| Compound | Case | Method | Remark | Common logarithm of the reaction probability per surface collision from the gas phase at 300 °C, layer blocking not included |
|---|---|---|---|---|
| reaction MoCp2Cl2* → Mo(cyclo[CCHCHCHCH])CpCl2* + H* on Mo(110) precovered with 9.1 NH per nm² | A = 1.75 nm² | harmonic transition-state theory on rev-vdW-DF2 | this method missed its lab check on clean surfaces' barriers; the layer has a lower arrangement that the search missed; the layer rearranges into a higher form than its reference, and a lower one may exist; the barrier may be too low, as DFT didn't follow the whole path; any barrier to entering the layer is left out; may be too fast, as any rise to the separated fragments isn't counted | 0.0 |